First-principles data

compound & symmetry & system & method & remark & result & experiment \\
\hline
Mn$_{2}$Te$_{3}$O$_{9}$ & P2$_{1}$2$_{1}$2$_{1}$ & - & HSE06 & - & calculated minimum direct band gap 2.17 eV & - \\
Be$_{3}$PbO$_{4}$ & P-62c & (0001) surface & r2SCAN & - & specific surface energy 0.7 J/m^2 & - \\
GeSb2O6 & P312 & - & r²SCAN+rVV10 & - & net magnetization 0.0 Bohr magnetons per atom & - \\
Nb$_{8}$Ta$_{13}$CsSi$_{14}$N$_{42}$ & P-6 & (0001) surface, slab: large & RPBE & - & RPBE adsorption energy of O 1.49 eV & - \\
Mo$_{3}$Ni$_{2}$Na$_{2}$O$_{12}$ & C2/c & - & r²SCAN+U & - & net magnetization 0.0 Bohr magnetons per atom & - \\
MoTa$_{2}$C$_{3}$ & Immm & - & r2SCAN & - & shear modulus 204 GPa; E-modulus 511 GPa & - \\
AuTi3N2 (gold titanium nitride) & P6_3/mmc & - & r2SCAN & - & formation enthalpy -1.5 eV atom⁻¹ & - \\
Cd$_{2}$CaP$_{2}$ & P-3m1 & - & NEVPT2 & - & Co(II) ⁴T1(F) d–d band energy 0.71 eV; Co²⁺ ⁴A_2 → ⁴T_1(P) transition energy 2.23 eV & - \\
Hf$_{2}$Y$_{3}$RbO$_{9}$ & P2$_{1}$ & - & r²SCAN+rVV10 & - & mass density 6.74 g cm⁻³; energy above the lowest-energy combination of other phases 41 meV per atom; cohesion energy 7.18 eV atom⁻¹ & - \\
AlMn$_{2}$La$_{2}$Na$_{2}$O$_{10}$ & I4/mmm & - & r2SCAN & - & shear modulus 72 GPa; E-modulus 184 GPa & - \\
Ba4Zr3TiO12 & Im-3m & (100) surface & HSE06, as a correction to r²SCAN+rVV10 & from the mean of two faces 2.2 eV apart & ionization energy (HSE06) 5.49 eV; EA (HSE06) 1.33 eV & - \\
KNb5O8 & P4/m & - & r2SCAN & - & formation enthalpy -2.6 eV atom⁻¹ & - \\
YCoAl2 & Cmcm & - & r2SCAN & - & formation enthalpy -0.5 eV atom⁻¹ & - \\
CuScTi10O22 & C2/m & (001) surface & r²SCAN+U & - & adsorption energy E$_{ads}$ of H$_{2}$O on a surface metal or metalloid cation -0.58 eV; adsorption energy E$_{ads}$ of CO on a surface metal or metalloid cation -1.41 eV; E$_{ads}$(CO) − E$_{ads}$(H$_{2}$O) on a metal or metalloid ion -0.83 eV & - \\
27H-carborundum & - & - & DD-r²SCANH & - & calculated energy band gap 2.3 eV & SiC (hexagonal, P63mc): band gap = 2.86 eV (single crystal, 300 K, indirect, optical absorption) \\
BeKSb & P4/nmm & - & G0W0 with spin-orbit coupling & - & calculated energy band gap 0.7 eV & - \\